Calculated properties

HSE06 hybrid DFT gives Ag2Au2SnPbO4 [C2] a formation enthalpy of -0.5 eV/atom.
HSE06 hybrid DFT predicts that TiTaB2 [Amm2, orthorhombic] has a bulk modulus K of 268 GPa.